{"compound": "Si2N2O", "space_group": "Cmc21", "system": "Zn on Si's site, in its lowest form at each charge", "method": "HSE06", "remark": "not checked against measurements", "relaxation volume of the defect with charge -2, electron chemical potential at the VBM [Å³]": 14.4, "trace of the relaxation volume tensor for q = -2, E_F at the CBM [Å³]": -4.1, "change in formation energy per unit tensile biaxial strain in the (001) plane for charge state -2 with the Fermi level at the valence band maximum [meV/%]": -226, "dE_f/dε (uniaxial stress ∥ [100], tensile ε > 0, q = -2, E_F = E_VBM) [meV/%]": -123}
{"compound": "diamond (C)", "system": "Ag on a lattice site (AgC), in its lowest form at each charge", "method": "r2SCAN", "relaxation volume of the defect with charge 0 [Å³]": 14.1, "strain derivative of the formation energy in charge state 0 under tensile biaxial strain in the (001) plane [meV/%]": -708, "strain derivative of the defect formation energy under uniaxial tension along [110], charge state 0 [meV/%]": -349}
{"compound": "4H-SiC", "system": "B–N defect pair (BC–NC), in its lowest form at each charge", "method": "HSE06", "remark": "not checked against measurements", "relaxation volume of the defect with charge +1, electron chemical potential at the VBM [Å³]": 1.9, "trace of the relaxation volume tensor for q = +1, E_F at the CBM [Å³]": 2.3, "change in formation energy per unit tensile biaxial strain in the (001) plane for charge state +1 with the Fermi level at the valence band maximum [meV/%]": -50, "lowest slope of formation energy vs. tensile strain among defect orientations, uniaxial stress along [100], charge +1, Fermi level at the valence band maximum [meV/%]": -50, "max. dE_f/dε over orientations (uniaxial stress ∥ [100], tensile ε > 0, q = +1, E_F = E_VBM) [meV/%]": 40}
{"compound": "α-quartz SiO2", "system": "H–O defect pair (H(i)–O(i)), in its lowest form at each charge", "method": "HSEsol", "remark": "not checked against measurements", "relaxation volume of the defect with charge -1, electron chemical potential at the VBM [Å³]": 22.5, "trace of the relaxation volume tensor for q = -1, E_F at the CBM [Å³]": 5.9, "change in formation energy per unit tensile biaxial strain in the (001) plane for charge state -1 with the Fermi level at the valence band maximum [meV/%]": -75, "lowest slope of formation energy vs. tensile strain among defect orientations, uniaxial stress along [100], charge -1, Fermi level at the valence band maximum [meV/%]": -47, "max. dE_f/dε over orientations (uniaxial stress ∥ [100], tensile ε > 0, q = -1, E_F = E_VBM) [meV/%]": -6}
{"compound": "o-HfO2", "space_group": "Pca2_1, no. 29", "system": "Al–H defect pair (Al(Hf)–H(i)), in its lowest form at each charge", "method": "HSE06", "remark": "not checked against measurements", "relaxation volume of the defect with charge 0 [Å³]": -0.8, "strain derivative of the formation energy in charge state 0 under tensile biaxial strain in the (001) plane [meV/%]": 35, "strain derivative of the defect formation energy under uniaxial tension along [100], charge state 0 [meV/%]": -58}
{"compound": "C-type Y2O3", "system": "vacancy–vacancy defect pair (VO–VO), in its lowest form at each charge", "method": "r2SCAN", "remark": "a doubtful electronic state; not checked against measurements", "relaxation volume of the defect with charge 0 [Å³]": 2.2, "(dE_f/dε_∥)_min over orientations, (001) biaxial strain, tension positive, q = 0 [meV/%]": -40, "max. slope of formation energy vs. (001) biaxial tensile strain across orientational variants of the defect, charge 0 [meV/%]": -7, "lowest slope of formation energy vs. tensile strain among defect orientations, uniaxial stress along [110], charge 0 [meV/%]": -16, "strain derivative of the defect formation energy for uniaxial stress along [110] (tensile strain positive), charge state 0, maximum over defect orientations [meV/%]": -1}
{"compound": "GaN", "system": "Mo substitutional on Ga (MoGa), in its lowest form at each charge", "method": "r2SCAN", "remark": "not checked against measurements", "relaxation volume of the defect with charge +1, electron chemical potential at the VBM [Å³]": 5.1, "trace of the relaxation volume tensor for q = +1, E_F at the CBM [Å³]": 10.8, "change in formation energy per unit tensile biaxial strain in the (001) plane for charge state +1 with the Fermi level at the valence band maximum [meV/%]": -154, "dE_f/dε (uniaxial stress ∥ [100], tensile ε > 0, q = +1, E_F = E_VBM) [meV/%]": -52}
{"compound": "ZnGaInO4", "space_group": "P2/m, no. 10", "system": "Au substitutional on Ga (AuGa), with its cations ordered, in its lowest form at each charge", "method": "r2SCAN", "remark": "not checked against measurements", "relaxation volume of the defect with charge +1, electron chemical potential at the VBM [Å³]": 9.6, "trace of the relaxation volume tensor for q = +1, E_F at the CBM [Å³]": 12.7}
{"compound": "AuAl", "space_group": "P21/m", "system": "interstitial Al, cell with β = 92°", "method": "r2SCAN", "point-defect relaxation volume from a 240-site supercell calculation [Å³]": 18.1, "minimum interatomic distance between the defect atom and Al [angstrom]": 2.52}
{"compound": "TaSi2", "space_group": "P6_222, no. 180", "system": "P substitutional on Si (PSi)", "method": "r2SCAN", "point-defect relaxation volume from a 243-site supercell calculation [Å³]": -1.2, "minimum interatomic distance between the defect atom and Ta [angstrom]": 2.56, "Bader charge of the P defect atom [e]": -1.05}
{"compound": "zinc-blende Si0.5Ge0.5", "system": "H–O defect pair (H(i)–O(i)), an ordered alloy, in its lowest form at each charge", "method": "DD-r2SCAN", "remark": "not checked against measurements", "relaxation volume of the defect with charge +1, electron chemical potential at the VBM [Å³]": 16.5, "trace of the relaxation volume tensor for q = +1, E_F at the CBM [Å³]": 13.9, "minimum dE_f/dε over defect orientations for biaxial tensile strain in the (001) plane, q = +1, E_F at the VBM [meV/%]": -125, "(dE_f/dε_∥)_max over orientations, (001) biaxial strain, tension positive, q = +1, E_F = E_VBM [meV/%]": -110, "lowest slope of formation energy vs. tensile strain among defect orientations, uniaxial stress along [110], charge +1, Fermi level at the valence band maximum [meV/%]": -110, "max. dE_f/dε over orientations (uniaxial stress ∥ [110], tensile ε > 0, q = +1, E_F = E_VBM) [meV/%]": -4}
{"compound": "L12 ScAl3", "system": "Ge substitutional on Sc (GeSc)", "method": "PBEsol", "remark": "not checked against measurements", "defect relaxation volume [Å³]": 2.6, "formation energy sensitivity to equibiaxial tensile strain in the (001) plane, ∂E_form/∂ε [meV/%]": -23, "strain coefficient of the formation energy for uniaxial stress along [100], tension positive [meV/%]": -10}
{"compound": "AlCu", "space_group": "C2/m, no. 12", "system": "Cu on the Al site (CuAl), the 2d Al site, cell with β = 125°", "method": "r2SCAN", "point-defect relaxation volume from a 240-site supercell calculation [Å³]": -3.2, "minimum interatomic distance between the defect atom and Cu [angstrom]": 2.40, "Bader charge of the Cu defect atom [e]": -0.35}
{"compound": "diamond cubic Si", "space_group": "Fd-3m", "system": "interstitial Tc, in its lowest form at each charge", "method": "r2SCAN", "relaxation volume of the defect with charge -1, electron chemical potential at the VBM [Å³]": -0.4, "trace of the relaxation volume tensor for q = -1, E_F at the CBM [Å³]": 2.4, "change in formation energy per unit tensile biaxial strain in the (001) plane for charge state -1 with the Fermi level at the valence band maximum [meV/%]": 3, "dE_f/dε (uniaxial stress ∥ [110], tensile ε > 0, q = -1, E_F = E_VBM) [meV/%]": 1}
{"compound": "Ge", "system": "S at an interstitial site (S(i)), in the lowest form on its migration path", "method": "PBEsol", "remark": "the same calculation in r2SCAN missed its lab check", "relaxation volume of the defect with charge 0 [Å³]": 22.8}
{"compound": "B2 NiAl", "space_group": "Pm-3m", "system": "Nb on Ni's site", "method": "RPBE", "remark": "not checked against measurements", "defect relaxation volume [Å³]": 12.2, "formation energy sensitivity to equibiaxial tensile strain in the (001) plane, ∂E_form/∂ε [meV/%]": -78, "strain coefficient of the formation energy for uniaxial stress along [100], tension positive [meV/%]": -24}
{"compound": "beta-Ga2O3", "space_group": "C2/m", "system": "C on O's site next to Li on Ga's site, in its lowest form at each charge", "method": "r2SCAN", "remark": "not checked against measurements", "relaxation volume of the defect with charge +2, electron chemical potential at the VBM [Å³]": 9.2, "trace of the relaxation volume tensor for q = +2, E_F at the CBM [Å³]": 23.6, "change in formation energy per unit tensile biaxial strain in the (001) plane for charge state +2 with the Fermi level at the valence band maximum [meV/%]": -26, "dE_f/dε (uniaxial stress ∥ [100], tensile ε > 0, q = +2, E_F = E_VBM) [meV/%]": 61}
{"compound": "AlN", "system": "Hg substitutional on Al (HgAl), in its lowest form at each charge", "method": "r2SCAN", "remark": "not checked against measurements", "relaxation volume of the defect with charge +1, electron chemical potential at the VBM [Å³]": 11.3, "trace of the relaxation volume tensor for q = +1, E_F at the CBM [Å³]": 18.0, "change in formation energy per unit tensile biaxial strain in the (001) plane for charge state +1 with the Fermi level at the valence band maximum [meV/%]": -135, "lowest slope of formation energy vs. tensile strain among defect orientations, uniaxial stress along [100], charge +1, Fermi level at the valence band maximum [meV/%]": -93, "max. dE_f/dε over orientations (uniaxial stress ∥ [100], tensile ε > 0, q = +1, E_F = E_VBM) [meV/%]": -26}
{"compound": "NiSi2", "space_group": "Fm-3m, no. 225", "system": "As–vacancy defect pair (AsSi–VSi), in the lowest form on its migration path", "method": "r2SCAN", "remark": "not checked against measurements", "defect relaxation volume [Å³]": -5.3}
{"compound": "baddeleyite (ZrO2)", "system": "Ir substitutional on Zr (IrZr), in its lowest form at each charge", "method": "DD-r2SCAN", "remark": "not checked against measurements", "relaxation volume of the defect with charge -1, electron chemical potential at the VBM [Å³]": 1.7, "trace of the relaxation volume tensor for q = -1, E_F at the CBM [Å³]": 1.4, "change in formation energy per unit tensile biaxial strain in the (001) plane for charge state -1 with the Fermi level at the valence band maximum [meV/%]": 33, "dE_f/dε (uniaxial stress ∥ [100], tensile ε > 0, q = -1, E_F = E_VBM) [meV/%]": -58}
{"compound": "β-Si3N4", "space_group": "P6_3/m, no. 176", "system": "Bi substitutional on Si (BiSi), in its lowest form at each charge", "method": "DD-r2SCAN", "remark": "not checked against measurements", "relaxation volume of the defect with charge +1, electron chemical potential at the VBM [Å³]": 13.1, "trace of the relaxation volume tensor for q = +1, E_F at the CBM [Å³]": 15.4, "change in formation energy per unit tensile biaxial strain in the (001) plane for charge state +1 with the Fermi level at the valence band maximum [meV/%]": -339, "lowest slope of formation energy vs. tensile strain among defect orientations, uniaxial stress along [100], charge +1, Fermi level at the valence band maximum [meV/%]": -115, "max. dE_f/dε over orientations (uniaxial stress ∥ [100], tensile ε > 0, q = +1, E_F = E_VBM) [meV/%]": -85}
{"compound": "Ir", "system": "Au on a lattice site (AuIr)", "method": "PBEsol", "remark": "this method missed its lab check", "defect relaxation volume [Å³]": 2.7, "formation energy sensitivity to equibiaxial tensile strain in the (111) plane, ∂E_form/∂ε [meV/%]": -97, "strain coefficient of the formation energy for uniaxial stress along [100], tension positive [meV/%]": -28}
{"compound": "AlRe2", "space_group": "I4/mmm, no. 139", "system": "Al self-interstitial (Al(i)), Al-Re dumbbell on Re's site, oriented about ⟨01-1⟩", "method": "r2SCAN", "point-defect relaxation volume from a 96-site supercell calculation [Å³]": 20.4, "Bader charge on the interstitial Al atom [e]": 1.99}
{"compound": "theta-TaN", "space_group": "P-6m2, no. 187", "system": "Co substitutional on Ta (CoTa)", "method": "PBEsol", "remark": "not checked against measurements", "defect relaxation volume [Å³]": -2.9, "m_loc (solute) [μ_B]": 0.0, "ΔM_tot (defective minus pristine cell) [μ_B]": 0.0, "formation energy sensitivity to equibiaxial tensile strain in the (001) plane, ∂E_form/∂ε [meV/%]": 72, "strain coefficient of the formation energy for uniaxial stress along [100], tension positive [meV/%]": 25}